Calculated properties

1. monoclinic Ga₂Na₂STe₃ [C2]: r²SCAN+rVV10 mean Bader basin volume V_Bader of Na 10.9 Å³, mean Bader basin volume V_Bader of Ga 16.3 Å³, mean Bader basin volume V_Bader of Te 49.4 Å³, mean Bader basin volume V_Bader of S 35.5 Å³
2. triclinic Cl₈CuHg₂K [P1̄]: r²SCAN+rVV10 mean Bader basin volume V_Bader of K 21.9 Å³, mean Bader basin volume V_Bader of Cu 10.5 Å³, mean Bader basin volume V_Bader of Hg 23.4 Å³, mean Bader basin volume V_Bader of Cl 30.4 Å³
3. hexagonal Mn₃SnZr₂ [P6₃/mmc]: DFT (r2SCAN) mean Bader basin volume V_Bader of Zr 17.3 Å³, mean Bader basin volume V_Bader of Mn 17.1 Å³, mean Bader basin volume V_Bader of Sn 24.6 Å³
4. tetragonal CaPd₆Y [P4/mmm]: DFT (r2SCAN) mean Bader basin volume V_Bader of Ca 11.4 Å³, mean Bader basin volume V_Bader of Y 13.1 Å³, mean Bader basin volume V_Bader of Pd 18.8 Å³
5. orthorhombic AgCl₅HgNa₂ [Cmc2₁]: r²SCAN+rVV10 mean Bader basin volume V_Bader of Na 9.8 Å³, mean Bader basin volume V_Bader of Ag 22.3 Å³, mean Bader basin volume V_Bader of Hg 19.7 Å³, mean Bader basin volume V_Bader of Cl 30.9 Å³
6. Fe5Te4 [C2/m]: DFT (r2SCAN) mean Bader basin volume V_Bader of Fe 12.0 Å³, mean Bader basin volume V_Bader of Te 30.4 Å³
7. K2SrHfH8 [I-4]: DFT (r2SCAN) mean Bader basin volume V_Bader of K 21.5 Å³, mean Bader basin volume V_Bader of Sr 20.1 Å³, mean Bader basin volume V_Bader of Hf 12.8 Å³, mean Bader basin volume V_Bader of H 11.9 Å³
8. Zr10AuBi6 [P-31m]: DFT (r2SCAN) mean Bader basin volume V_Bader of Zr 18.0 Å³, mean Bader basin volume V_Bader of Au 28.4 Å³, mean Bader basin volume V_Bader of Bi 31.2 Å³